Simulation summary

Calculations on Al2S2Te (I41md) with DFT-PBEsol yield an electron effective mass m* of 0.37 m₀.

With HSE12, we obtain for Pb4CdSTe4 (R-3m) an electron effective mass m* of 0.18 m₀.

With rVV10, we obtain for a two-dimensional crystal of Hf2ZrSn2S10 (Cm) (1 layer) an electron effective mass m* of 0.75 m₀.

With DFT (r2SCAN), we obtain for Rb3CrH6 (Fm-3m) an electron effective mass m* of 0.62 m₀.